Ga2PSb (R3m), +1.2% uniaxial strain along [0001] by r2SCAN -> N(E) within ~0.2 eV of EF 0.020 states/eV per atom, strain energy 1.427 meV per atom, longitudinal stress in uniaxial tension (+) or compression (−) 1.560 GPa
Bi2OS2 (Ibam, no. 72), +4.5% [100]/[001] shear strain by PET-OMAD-S+D3(BJ) (machine-learned potential) -> strain energy 3.468 meV per atom, τ 1.225 GPa